Computed values

a free-standing (001) film of 8 cation layers cut from monoclinic (P21/c) ZrO2, bare
functional: r2SCAN+rVV10
remark: not checked against measurements
mean QTAIM charge of the cations in cation plane 1 from the surface (top and bottom averaged): 2.60 e
mean QTAIM charge of the cations in cation plane 2 from the surface (top and bottom averaged): 2.67 e
mean QTAIM charge of the cations in cation plane 3 from the surface (top and bottom averaged): 2.67 e
mean QTAIM charge of the cations in cation plane 4 from the surface (top and bottom averaged): 2.67 e

slab model of the orthorhombic Pca21 HfO2 (001) surface (free-standing, 12 cation layers), P_s along c, 1 × (OH⁻ on the + face, H⁺ on the − face) adsorbed per cell of area 26 Å²
functional: r2SCAN+rVV10
remark: not checked against measurements
mean cation q_Bader (cation layer 1 from the +P face): 2.62 e
mean cation q_Bader (cation layer 2 from the +P face): 2.66 e
mean cation q_Bader (cation layer 3 from the +P face): 2.66 e
mean cation q_Bader (cation layer 4 from the +P face): 2.66 e
mean cation q_Bader (cation layer 5 from the +P face): 2.66 e
mean cation q_Bader (cation layer 6 from the +P face): 2.66 e

a free-standing (110) film of 6 cation layers cut from tetragonal (P42/nmc) Hf0.5Zr0.5O2, indexed on a 3.6 × 3.6 × 5.2 Å cell, Hf and Zr in alternate planes, with 2 × (O replaced by NH) on each face per 26 Å² cell
functional: r2SCAN+rVV10
remark: not checked against measurements; it may have no barrier to the lower form; only metastable
mean QTAIM charge of the cations in cation plane 1 from the surface (top and bottom averaged): 2.52 e
mean QTAIM charge of the cations in cation plane 2 from the surface (top and bottom averaged): 2.64 e
mean QTAIM charge of the cations in cation plane 3 from the surface (top and bottom averaged): 2.68 e